{"compound": "MgO", "space_group": "Fm-3m", "system": "B on Mg's site next to a vacancy of O, charge 0, spin 1/2, about Cs symmetry, nucleus: Mg with 5 O at 2.05 to 2.13 Å and 1 B at 2.48 Å, 2.48 Å from the atom with the most spin, mean of 2 alike", "method": "DFT-HSE06", "remark": "the isotropic part lacks core polarization", "²⁵Mg principal hyperfine coupling constant of smallest magnitude [MHz]": -8.37, "intermediate-magnitude principal value of the ²⁵Mg hyperfine tensor [MHz]": -8.43, "largest-magnitude principal value of the ²⁵Mg hyperfine tensor [MHz]": -11.1}